DFT results

As2Cu3 in R-3m / r²SCAN+rVV10 / ΔEf: 0.10 eV atom⁻¹
Al3Mn4NiTi2 in R-3m / PBEsol / volume per atom: 12.4 Å³ per atom
BBe2NO6 in C2 / r²SCAN+rVV10 / density ρ: 2.27 g cm⁻³ / atomisation energy per atom: 5.56 eV atom⁻¹
In2MoRuSe6 in P-1, no spin / r²SCAN+rVV10 / ΔEf: -0.57 eV atom⁻¹
Cu3O4 in P21/c / r2SCAN (remark: the magnetic order is undecided) / total magnetic moment per atom: 0.11 μ_B/atom
BCo2Ir in Cmcm / r2SCAN / shear modulus: 103 GPa / Young's modulus: 274 GPa
Fe2Ga4Mo in I4/mmm / r2SCAN / volume per atom: 15.4 Å³ per atom
Cu2Zn2O3 in P42/nmc / r2SCAN / total magnetic moment per atom: 0.00 μ_B/atom
As2Sb2Te3 in R-3m, (10-17) surface / r²SCAN+D4 / WF: 4.43 eV
Ba2C2Cu in Immm / the learned potential PET-MAD, at its own relaxed structure and not DFT's / volume after relaxation with a machine learning potential: 31.78 Å³ per atom / MLIP formation energy (MLIP-relaxed structures): -0.046 eV atom⁻¹ / MLIP energy above competing phases (MLIP-relaxed structures): 85 meV per atom
BLiO2 in Pna21 / PBE0 / total magnetic moment per atom: 0.00 μ_B/atom
NiTe5Zn3 in P1 / r²SCAN+rVV10 / ΔEf: -0.23 eV atom⁻¹
La2Cu2O5 in Pmmn / r²SCAN+U / total magnetic moment per atom: 0.00 μ_B/atom
kotoite (B2Mg3O6) / HSE06 / calculated minimum vertical gap between the valence and conduction bands: 7.62 eV
CuAu-type CuGaSe2, (001) surface / r2SCAN (remark: may be polar) / γ_surf: 1.17 J/m²
Nb2PdSn2 in C2/m / r2SCAN / density ρ: 8.89 g cm⁻³ / energy relative to competing phases: 59 meV per atom / atomisation energy per atom: 4.96 eV atom⁻¹ / electronic density of states at the Fermi level N(EF): 0.55 per eV per atom
Mn2Pd3Zr in P-3m1 / r2SCAN / total magnetic moment per atom: 0.48 μ_B/atom
As6Co4Ga6IrMnO18Sr12 in C222, double counting: following, bands: r2scan, kelvin: 600 / r²SCAN+DMFT at 600 K / magnetic-ion share of the DMFT DOS at the gap edge where that share is smaller (0 if gapless or if a wide band sets the gap): 0.00 %
NbO4Ti in C2/m / r²SCAN+U / density ρ: 5.10 g cm⁻³ / energy relative to competing phases: 29 meV per atom
Cu2V3W5 in P-1 / r2SCAN / ΔEf: -0.05 eV atom⁻¹
GaLiTe2 in P41212 / r2SCAN / ΔEf: -0.70 eV atom⁻¹
Al2AuMg in Cmcm / r2SCAN / total magnetic moment per atom: 0.00 μ_B/atom
Mo2O5 in C2/m / r²SCAN+U / bulk modulus: 20 GPa
spinel ZnFe2O4 in Fd-3m / r²SCAN+U / density ρ: 5.31 g cm⁻³ / energy relative to competing phases: 0 meV per atom [expt.: density = 5.32 g/cm³ (franklinite, spinel, specific gravity of mineral)]